Calculated properties

r2SCAN+rVV10 predicts that the band of the Al-O stretch of OH bonded to two Al and Mo (mixed with the Al-O stretch of O bonded to two Al and Mo; one mode per cell) at the reacting site after the step O-H* + O-MoF5* → (O)2MoF4* + HF (earlier: MoF6 binds at O-H and loses F as HF) on hydroxylated α-Al2O3(0001) with a bridging OH density of 15.3 nm⁻² (slab model with a cell area of 1.4 nm²) (remark: not checked against measurements; the product may have lower forms; less sure, as it couples to atoms that were held) has an integrated IR absorption intensity per cell, polarised along the surface normal of 5.1 km/mol.
HSE06-D3(BJ)//r2SCAN+rVV10 with a CCSD(T) cluster correction gives the etch step (*CH2)Si(CH3)3 + H2O(g) → *CH3 + Si(CH3)3(OH)(g) (H2O breaking the last Si-C back bond) on hydroxylated (101) face of α-cristobalite (SiO2) bearing 4.9 Q³ silanols per nm² (lateral cell size: 1.63 nm²) (remark: r2SCAN+rVV10 missed its lab check on barriers) a barrier height ΔE‡ above the adsorbed pre-reaction complex of 2.33 eV, an E_TS (relative to separated reactants) of 1.71 eV and an E(TS) − E(adsorbed products) of 3.05 eV.
optB88-vdW//rev-vdW-DF2 gives the reaction Al(Me-amd)(CH3)2* → Al(CH3)2* + Me-amd* on Co(0001) (Me-amd: N,N'-dimethylacetamidinate) (remark: this method puts whole depositions too far uphill) an energy change of the surface reaction, each species adsorbed on its own of 0.43 eV.
DD-PBE0 + transition-state theory with r2SCAN prefactors gives hydrogen interstitial (H_i) in amorphous Ga2O3 (N = 180 atoms, sample 5) (remark: a learned potential made the glass; the activation energy is too high, to judge by measurements) a log10 D_eff [cm²/s] (T = 100 °C, E_F = CBM, trapping at q = -1) of -38.6, a log10 D_eff [cm²/s] (T = 200 °C, E_F = CBM, trapping at q = -1) of -30.6, a log10 D_eff [cm²/s] (T = 300 °C, E_F = CBM, trapping at q = -1) of -25.5 and a log10 D_eff [cm²/s] (T = 400 °C, E_F = CBM, trapping at q = -1) of -21.9.
DFT (r2SCAN) predicts that V solute atom in the [001]-tilt Σ5 (310) symmetric grain boundary of bcc Mo (solute at its minimum-energy site, area per solute 0.78 nm²) has a shortest V-Mo distance from the solute of 2.61 Å, a Bader charge of the V solute of 0.73 e, a Hirshfeld-projected local moment on the V impurity atom of 0.00 μB and a volume of the Voronoi polyhedron around the V solute of 15.3 Å^3.
RPBE gives off-center N_Nb in NbSi2 (#180) (remark: not checked against measurements) a relative formation energy of N (most stable site = 0) under extreme Nb-rich conditions, at which a native defect forms at no energy cost of 3.51 eV.
r2SCAN+rVV10 gives the reaction Si-C + CH3OH → Si-OCH3 + H-C of one molecule with one Si-C bond in a-SiC:H with 42 at.% H (modeled as Si40C44H60) (one 1.89 Å bond taken as a low-product site, its attacked Si bound to 4 C and its leaving C bound to 1 H and 3 Si at 84°, 113° and 116° to the bond) (remark: not checked against measurements; the glass is a bond-switching model) an insertion energy of the intact molecule from the gas phase to a site beside the bond in the empty glass of -0.02 eV.
DFT (r2SCAN) gives an In atom (bonded to 5 O; 3.24 Å from the defect) at interstitial H (charge -1; as H on metal; nearest metals Zn at 1.7 Å, In at 1.9 Å, Zn at 2.5 Å, Ga at 2.9 Å and In at 3.2 Å) in amorphous oxide with a metal composition of In:Ga:Zn = 5:1:3 (remark: not checked against measurements; a learned potential made the glass; usually not the lowest form at this charge; without the cell's charged background, about 0.2 eV higher per unit of positive charge; with the core hole its sign may differ) an initial-state chemical shift of the In 1s binding energy from its mean in the defect-free film of 0.29 eV and an In 1s BE shift (initial state only, same atom, defective minus pristine) of 0.05 eV.
RPBE at r2SCAN's lattice gives the complex formed by the oxygen interstitial and the oxygen interstitial in zincblende SiGe (#216) (alloy with long-range order, defect charge 0, defect symmetry Cs) a shortest O–Si bond length at the defect (64-site supercell, single k-point) of 1.635 Å and an O–Si bond length (2nd shortest at the defect, 64-site supercell, single k-point) of 1.639 Å.
r2SCAN+rVV10 predicts that a surface Pt atom (bonded to 9 Pt, and to O of the adsorbate; 0.1 Å above the adsorbate-free surface's top heavy atom) beside intact adsorbed acetic acid on pristine Pt(111) (adsorption density 0.94 nm⁻²) has a shortest Pt–Pt bond length of 2.80 Å, a length of the longest platinum–platinum bond of 2.84 Å and a Pt–O bond length to the adsorbate of 2.16 Å.
PBEsol ΔSCF on r2SCAN+rVV10 geometries gives a Si atom (in C7H18NSi, which has no bond to the surface; bonded to N and 3 C) of reacted trimethyl(pyrrolidino)silane (turned into C7H18NSi (with H from the slab, with no bond to the surface)) on TiO2(001) (anatase, hydroxylated, terminal OH at 4.7 nm⁻²) (adsorption density 0.78 nm⁻²) (remark: its lab check passed, but had no case like this; the real surface's full reconstruction is left out; other products may be lower) a Si 2p3/2 binding energy (referenced to the vacuum level of the adsorbate-free surface, calibrated to one measured line) of 107.24 eV.
HSE06 ΔSCF on r2SCAN+rVV10 geometries gives an N atom (bonded to 2 C and Zr; one of 2 alike) of intact adsorbed ZrCp(NMe2)3 on fluorinated monoclinic HfO2(-111), with 18.3 F per nm² (coverage 0.76 per nm²) (remark: not checked against measurements; the surface is metastable, as it has a lower form; partly dissociated, with a bond stretched by over 18%; a bond of the surface opens) a N 1s chemical shift relative to N bonded to 2 C and Zr in gaseous cyclopentadienyltris(dimethylamido)zirconium, averaged over 3 such atoms of 1.57 eV.